## tetragonal barium bismuth antimonide Ba4BiSb in I4mm, #107, 1 + 1 superlattice
WC results
computed E_gap: 0.00 eV

## orthorhombic SnZrSrBaO6 in Pmm2, #25, 2 + 2 superlattice
MACE-MPA-0 (machine-learned potential) results
heat of formation: -2.86 eV per atom

## CoNiGeSi in Pmm2
PET-OMat-S (machine-learned potential) results
remark: doubtful: it relaxed to a cell whose proportions differ from the given one's by over 8%
heat of formation: -0.27 eV per atom

## monoclinic manganese chromium nickel arsenide MnCrNi2As2 in Pm, #6, 2 + 2 superlattice
PET-OMat-S (machine-learned potential) results
modulus of rigidity (Hill average): 24.66 GPa
polycrystalline Young's modulus (Hill): 68.86 GPa

## hexagonal MoWSe2S2 in P-6m2, #187, 2 + 2 superlattice
GFN1-xTB (tight binding) results
remark: doubtful: it relaxed to a cell whose proportions differ from the given one's by over 8%
atomic volume: 18.2 A^3/atom

## monoclinic indium gallium aluminum phosphide InGaAl2P4 in Pm, #6, 2 + 2 superlattice
LDA results
mean bond length at the Ga site for 4-fold coordination: 2.372 angstrom
mean bond length at the In site for 4-fold coordination: 2.490 angstrom

## tetragonal Al-Zn-Fe-Co compound AlZnFe2Co4 in P4/mmm, #123, 1 + 1 superlattice
PBEsol results
heat of formation: -0.16 eV per atom

## HCdOCl in P63mc
r2SCAN+D3(BJ) results
electron band mass: 0.33 m_e

## trigonal Zn4SeSTe2 in P3m1, #156, 1 + 1 superlattice
PET-OMat-S (machine-learned potential) results
modulus of rigidity (Hill average): 22.46 GPa
polycrystalline Young's modulus (Hill): 58.71 GPa
stiffness matrix element C11: 82.79 GPa
stiffness matrix element C12: 40.02 GPa
stiffness matrix element C13: 27.54 GPa
stiffness matrix element C33: 100.4 GPa

## rhombohedral potassium lithium niobium oxide KLiNb2O6 in R3, #146
PBEsol results
electron band mass: 0.97 m_e

## PtAu in Cmme, 4 + 4 superlattice
PBEsol results
N(E) within ~0.4 eV of EF: 0.710 states/eV per atom

## Nb2Mo3W3 in R-3m, 1 + 1 superlattice
LDA results
N(E) within ~0.4 eV of EF: 0.476 states/eV per atom